Computed values

When a (010) slab of MnFeGe [Pmmn, No. 59] (film thickness 3.8 Å) is calculated with PBEsol, the γ_surf is 2.06 J/m^2.
We ran mBEEF on a (101) slab of Hf₃Zn₂In [P4/mmm, No. 123] (film thickness 11.7 Å) (remark: doubtful: it includes the strain energy of another functional's geometry) and found that its γ_surf is 1.78 J/m^2.
When the (11-20) surface of InAlPSb [R3m] (6.3 Å film) is calculated with r²SCAN, the γ_surf is 0.46 J/m^2.
When a (110) slab of HfIrSn [F-43m, No. 216] (film thickness 6.7 Å) is calculated with PBEsol, the γ_surf is 1.78 J/m^2.